First-principles data

According to DFT-r2SCAN, the Sn-Li pair (SnGa–LiGa) in GaN (charge 0, C1 symmetry, local vibrational mode: the 5th highest of 5, in a phonon gap) (remark: its lab check passed, but had no case like this) has a change in harmonic vibrational wavenumber on substituting ⁶Li for ⁷Li in the defect of 20.4 1/cm.
According to DFT-r2SCAN, Sc-doped tetragonal (P42/nmc) HfO2 with Sc on 6.25% of cation sites and compensating vacancies on 1.56% of O sites (clamped to the polar phase's (111) plane at -3% biaxial strain, in its own lowest orientation, one quasi-random Hf30Sc2O63 cell) (remark: not checked against measurements; the tetragonal cell is distorted, and is tetragonal only on average) has a mean high-frequency relative permittivity of 4.56.
According to r²SCAN+rVV10, polar orthorhombic (Pca21) Hf0.5Zr0.5O2 with Ca on 3.12% of the cation sites and compensating vacancies on 1.56% of the O sites ((111) film at +3% biaxial strain, one quasi-random Zr16Hf15CaO63 cell, uniform polarization reversal with the polar and spacer layers swapping roles) has an average anion displacement relative to the cations of 0.459 angstrom and an effective charge of an anion over its travel of -1.95 e.
At the r²SCAN+rVV10 level, a single Ru adatom on the Cu(100) surface whose outermost layer is one-quarter Ir (remark: the adatom is metastable, as it's lower once it enters or rearranges the surface; the added element's arrangement is assumed) shows an energy change on exchange with a surface atom of -0.553 eV.
At the r²SCAN+rVV10 level, the reaction Se-Se + HF → Se-F + H-Se of one molecule with one Se-Se bond in vitreous GeSe2 (lowest found in a search over such bonds) (remark: barely checked against measurements; a learned potential made the glass; probably about 0.2 eV too low, to judge by coupled cluster on molecules) shows a saddle-point energy (isolated molecule + pristine glass taken as zero) of 0.87 eV.
According to ωB97M-V//ωB97X-D3(BJ), gaseous TiCl2(NEtMe) (name: dichloro(ethylmethylamido)titanium) has an energy change on relaxation and rearrangement of the cation after vertical ionization of -0.39 eV and a ΔE for anion relaxation from the neutral equilibrium structure of -0.45 eV.
According to LAK on r²SCAN geometries, an O atom (bonded to 1 In and 2 Ga; 3.26 Å from the defect) at an O vacancy holding one H (charge +1; as H on metal; the missing O was bonded to 3 In and 1 Ga; nearest metals Ga at 1.8 Å, In at 2.3 Å, In at 2.4 Å, Ga at 3.2 Å and In at 3.3 Å) in amorphous In-Ga-O with In:Ga = 1:1 (remark: such values missed their lab check; a learned potential made the glass) has a nuclear quadrupole coupling constant C_Q of ¹⁷O of 4.34 MHz.
At the DFT-r2SCAN level, the 12 O atoms (those within 4 Å of the defect) at an O vacancy (charge 0; the missing O was bonded to 1 In, 1 Ga and 1 Zn; nearest metals Ga at 1.5 Å, In at 1.7 Å, Zn at 2.0 Å, Ga at 3.1 Å and Zn at 3.5 Å) in amorphous phase of In-Ga-Zn-O with 2:1:1 cation stoichiometry (remark: not checked against measurements; a learned potential made the glass) shows a mean initial-state ΔEB(O 1s) relative to the same atoms with no defect of 0.01 eV.
According to r²SCAN+rVV10//rev-vdW-DF2, the reaction Ru(dmbd)* + O* → Ru(CH3C(CH)C(CH2)CH3)* + OH* on Ru(10-15) (dmbd: 2,3-dimethylbutadiene) (remark: this method puts whole depositions too far uphill) has a reaction energy at infinite separation of the adsorbed species of 0.31 eV.
At the PBEsol on HSE06 geometries level, a Si-on-C antisite (SiC) in 4H-SiC (4H polytype, charge +1, spin 1/2, on the quasi-cubic site of C, about C1 symmetry, nucleus: Si with 4 C at 1.88 to 1.90 Å, 4.78 Å from the atom with the most spin) shows an integrated spin magnetization in the atom's Voronoi volume of 0.015 electrons.
According to ωB97M-V/SMD//B3LYP-D4, the aqueous cleavage of the Si-Cl bond of Si(SiH3)3-Cl (a cluster model of silicon after a halogen's etch) by F⁻ (4 further explicit waters, etchant at 1 mol/L, associative path) (remark: this method missed its lab check; the change with temperature is unreliable; rough, as its top isn't a saddle) has a Gibbs free energy of activation ΔG‡ at 80 °C for the greatest climb from the reactants or any previously reached minimum of 44.5 kJ/mol and a log10 of the per-bond transition state theory rate in s⁻¹ at 80 °C in 1 M etchant of 6.3.
According to DFT-PBEsol, cubic C (Fd-3m, #227) (in tension along [211], other stresses relaxed) (remark: the same calculation in r2SCAN missed its lab check) has an ideal tensile strength (first maximum of the true stress) of 95.7 GPa.
According to DFT-r2SCAN, an O atom (bonded to 2 In and 2 Zn; 2.67 Å from the defect) at an O vacancy holding one H (charge -1; as H on metal; the missing O was bonded to 1 In and 2 Zn; nearest metals Zn at 1.8 Å, Zn at 2.0 Å, In at 2.2 Å, In at 3.2 Å and Zn at 3.3 Å) in amorphous In-Zn-O with In:Zn = 1:2 (remark: not checked against measurements; a learned potential made the glass; it may ionize in a larger cell; metals trap two of the electrons, and in HSE06 such forms are almost never as stable as charge +1; without the cell's charged background, about 0.2 eV higher per unit of positive charge; with the core hole its sign may differ) has an initial-state O 1s core-level binding energy shift relative to the O average in the defect-free film of 0.16 eV and an initial-state O 1s core-level shift (CLS) from the same atom's binding energy in the pristine structure of 0.31 eV.
At the DFT-r2SCAN level, the O-H pair (O_i–H_i) in hexagonal La2O3 (P-3m1, #164) (charge +1, on the O site with 6 La at 2.73 Å) shows a net atomic charge from Bader analysis for one La atom 3.0 Å from the center of the defect of 2.10 e, a net atomic charge from Bader analysis for one O atom 3.1 Å from the center of the defect of -1.37 e, a net atomic charge from Bader analysis for one La atom 3.2 Å from the center of the defect of 2.06 e, a net atomic charge from Bader analysis for one O atom 3.6 Å from the center of the defect of -1.36 e, a net atomic charge from Bader analysis for one O atom 3.7 Å from the center of the defect of -1.36 e and a net atomic charge from Bader analysis for one O atom 3.8 Å from the center of the defect of -1.36 e.
According to transition-state theory on r²SCAN+rVV10, the reaction RuO2(OH)(μ-O)* + H2 → (RuO2(OH)(μ-O)·H2)* (with its H-H bond parted) on methylated amorphous SiO2 (a model of SiOCH), with 2.8 Si-CH3 and 1.4 OH per nm², carrying the product of C-H* + RuO4 → C-(RuO4·H)* (1.45 nm² cell, gas at 10 Pa) (remark: not checked against measurements; a higher saddle may lie on the way; a spin crossing wasn't calculated; one patch of a glass that a learned potential made; the path was followed in a higher electronic state; the slab may have a lower form; with estimated vibrations) has a log10 of the prefactor of the reaction from the adsorbed state in s⁻¹ at 250 °C of 10.7 and a lg(k/s⁻¹) for the reaction starting from the adsorbed state, 250 °C of -1.5.
According to r²SCAN+rVV10 on rev-vdW-DF2 geometries, an ordered monolayer of the thiol C18H38S (R-SH → RS* + ½ H2, R = octadecyl) on clean Mo(110) single-crystal surface (remark: not checked against measurements; a small difference, which magnifies errors) has a ΔE per added molecule (3.58 → 4.09 molecules/nm², ΔE < 0 favorable) of -3.9 eV and a ΔE per added molecule (4.09 → 4.77 molecules/nm², ΔE < 0 favorable) of -3.9 eV.
According to ωB97X-D3(BJ), the gas-phase TS for HfI4 + Si(OH)2(OSiH3)2 → Hf(OSi(OH)(OSiH3)2)I3 + HI (singlet path; second reactant: a molecular model of a geminal silanol; surface modeled: silica) (remark: another of the model's groups binds in the highest saddle, which may lie too low) has a d(Hf–I) of the breaking bond of 3.04 angstrom, an order of the breaking hafnium-iodine bond from Mayer analysis of 0.49, a d(H–O) of the breaking bond of 1.50 angstrom, an order of the breaking hydrogen-oxygen bond from Mayer analysis of 0.16, a distance between the Hf and O atoms of the bond being made of 2.09 angstrom and a Mayer bond order of the forming Hf-O bond of 0.72.
According to a collision-limit estimate on ωB97M(2)//PBE0-D3(BJ), the gas-phase reaction CHI3 → CI3 + H (remark: not checked against measurements) has an upper-limit estimate of log10(k∞ / s⁻¹) at T = 200 °C of -25.5, an upper-limit estimate of log10(k∞ / s⁻¹) at T = 300 °C of -18.1 and an upper-limit estimate of log10(k∞ / s⁻¹) at T = 400 °C of -12.9.
At the r²SCAN+rVV10 on rescaled PBEsol geometries level, the close-packed B-type step (triangular microfacet) on the (111) surface of cubic Ir (Fm-3m, #225) (unreconstructed, one layer high, from the vicinal (775) surface with terraces 14.9 Å wide) (remark: such dipoles came out smaller than the few measured ones) shows a dipole moment per step-edge period μ_step (positive for a work function decrease) of 0.223 D.
According to LAK on r²SCAN geometries, an In atom (bonded to 5 O; to 6 O without the defect; 2.38 Å from the defect) at an O vacancy (charge 0; the missing O was bonded to 1 In, 1 Ga and 2 Zn; nearest metals Ga at 1.7 Å, Zn at 1.8 Å, Zn at 2.3 Å, In at 2.4 Å and Zn at 3.2 Å) in amorphous-phase InGaZnO4 (remark: such values missed their lab check, which had only other elements; a learned potential made the glass) has a ¹¹⁵In C_Q of -285 MHz.
At the DFT-HSE06 level, the C interstitial near the SiO2/4H-SiC(1-100) interface (0.9 Å into the 4H-SiC from interface 1, bonded to 3 C at charge +2, bonded to 3 C + 1 Si at charge -4) (remark: one site in one model; includes a wider rearrangement of the stack; the defect moves or rebonds away from this site; this method missed its lab check) shows an effective electron correlation energy, U_eff, of the defect in charge state +1 of 1.04 eV and an effective electron correlation energy, U_eff, of the defect in charge state 0 of 1.35 eV.
At the DFT-PBEsol level, HfO2 in the polar orthorhombic Pca2_1 phase ((111) film at 0% biaxial strain, uniform polarization reversal with oxygen crossing the cation planes, through Pbcm) (remark: not checked against measurements) shows an activation barrier for ferroelectric switching of 173.4 meV per formula unit and a spontaneous polarization Ps (half the switched charge along c) of 67.7 μC cm⁻².
According to rev-vdW-DF2, NH adsorbed on CsCl-type RuSi(110) with Ru/Si termination (remark: this method missed its lab check) has a formation energy (reference species: NH3(g), H2(g)) of -0.10 eV.
According to ωB97M-V/SMD//B3LYP-D4, the intermediate in the aqueous cleavage of the Si-N bond of Si(NHSiH3)2(NH2)-NH2 (a cluster model of silicon nitride) by water (3 further explicit waters, in pure water, associative path; at this point: adduct) has a Wiberg bond order (WBO) of the silicon–nitrogen bond to the leaving group of 0.35, a charge of the central Si in Knizia's intrinsic atomic orbital scheme of 1.72 e, a net atomic charge of the leaving N from IAO population analysis of -0.77 e and a bond order (Wiberg) of the new Si–O linkage of 0.59.